RPBE//r²SCAN+rVV10 predicts that the reaction Hf(OiPr)4 → Hf(OiPr)3* + OiPr* (with further changes of bonds; Hf(OiPr)4 = tetraisopropoxohafnium) on bare (001) face of TiSi₂ in the C54 structure (Strukturbericht notation) (slab cell with a surface area of 1.57 nm²) (remark: r2SCAN+rVV10 missed its lab check on barriers; a higher saddle may lie on the way; a lower path may exist; other bonds change too; the slab has a lower form) has a transition-state energy relative to the separated reactants of 0.04 eV. optB88-vdW//r²SCAN+rVV10 gives the reaction [C2H3O2]* + Ru(EtCp)2 → EtCp* + [C2H3O2]Ru(EtCp) (Ru(EtCp)2 = bis(ethylcyclopentadienyl)ruthenium) at a full inhibitor layer of acetic acid (bound by AcOH + OH* → C2H3O2* + H2O; 0.7 per nm²) on SiOCH model surface of methylated a-SiO₂ (2.8 Si-CH₃/nm², 1.4 OH/nm²) (slab cell with a surface area of 1.45 nm²) (remark: not checked against measurements; a higher saddle may lie on the way; from a constrained structure, not a true saddle; one patch of a glass that a learned potential made; the slab may have a lower form) a transition-state energy relative to the separated reactants of 2.06 eV and an energy barrier with respect to the adsorbed state of 3.01 eV. rev-vdW-DF2//r²SCAN+rVV10 gives the reaction O-H* + Hf(NMe2)4 → O-Hf(NMe2)3* + HNMe2 (Hf(NMe2)4 = tetrakis(dimethylamido)hafnium) at a full inhibitor layer of butylphosphonic acid (bound by BuPO3H2 + OH* → PC4H10O3* + H2O; 3.4 per nm²) on amorphous TiO₂ surface with an OH density of 4.1 nm⁻² (slab cell with a surface area of 1.46 nm²) (remark: not checked against measurements; from a constrained structure, not a true saddle; one patch of a glass that a learned potential made) a transition-state energy relative to the separated reactants of 5.39 eV, an energy barrier with respect to the adsorbed state of 6.28 eV and a change in transition-state energy due to the inhibitor (inhibited − uninhibited, most favorable site on each) of 7.15 eV. rev-vdW-DF2//r²SCAN+rVV10 gives the reaction Mo-[C3H7Si]* + MoCl5 → Mo-MoCl4* + [C3H7Si]Cl at a full inhibitor layer of trichloro(propyl)silane (bound by Si(nPr)Cl3 → SiC3H7* + 3 Cl*; 2.0 per nm²) on Mo(110) (clean surface) (slab cell with a surface area of 1.54 nm²) (remark: not checked against measurements; a higher saddle may lie on the way; from a constrained structure, not a true saddle) a transition-state energy relative to the separated reactants of -0.67 eV and an energy barrier with respect to the adsorbed state of 1.05 eV. r²SCAN+rVV10 predicts that the reaction N-H* + MoCl5 → N-MoCl4* + HCl at a full inhibitor layer of methanesulfonic acid (bound by MeSO3H + NH2* → CH3SO3* + NH3; 3.4 per nm²) on amorphous Si3N4 with 4.3 NH2 and 4.3 NH per nm² (1.16 nm² cell) (remark: not checked against measurements; an unconfirmed saddle; its edge-sharing tetrahedra may be unusually reactive; one patch of a glass that a learned potential made; the slab has a lower form) has a transition-state energy relative to the separated reactants of 1.25 eV, an energy barrier with respect to the adsorbed state of 2.06 eV and a change in transition-state energy due to the inhibitor (inhibited − uninhibited, most favorable site on each) of 2.24 eV. r²SCAN+rVV10 predicts that the reaction BuPO3H2 → O2P(OH)Bu* + H* (by O-H scission, on the surface's metal atoms; BuPO3H2 = butylphosphonic acid) on bare cubic TaN(100), distorted (slab cell with a surface area of 1.54 nm²) (remark: this method missed its lab check on barriers; a structure isn't fully relaxed; the ideal slab's distortion is peculiar to this cell) has a transition-state energy relative to the separated reactants of -1.92 eV. optB88-vdW//r²SCAN+rVV10 predicts that the reaction [C5H4N]* + Ru(EtCp)2 → EtCp* + [C5H4N]Ru(EtCp)* (Ru(EtCp)2 = bis(ethylcyclopentadienyl)ruthenium) at a full inhibitor layer of pyridine (bound by pyridine → C5H4N* + ½ H2; 4.5 per nm²), less one molecule per cell, on pristine (100) surface of TiN (slab cell with a surface area of 1.78 nm²) (remark: not checked against measurements; a structure isn't fully relaxed; from a constrained structure, not a true saddle) has a transition-state energy relative to the separated reactants of 5.14 eV. r²SCAN+rVV10 gives the reaction O-H* + HfCp2Cl2 → O-Hf(C5H5)2Cl* + HCl (HfCp2Cl2 = dichlorobis(cyclopentadienyl)hafnium) at a full inhibitor layer of acetylacetone (enol) (bound by Hacac + OH* → C5H7O2* + H2O; 3.3 per nm²), less one molecule per cell, on amorphous HfO2 with 6.7 OH per nm² (1.19 nm² cell) (remark: not checked against measurements; a higher saddle may lie on the way; from a constrained structure, not a true saddle; one patch of a glass that a learned potential made; the true top may be higher) a transition-state energy relative to the separated reactants of 2.48 eV, an energy barrier with respect to the adsorbed state of 3.16 eV and a change in transition-state energy due to the inhibitor (inhibited − uninhibited, most favorable site on each) of 3.04 eV.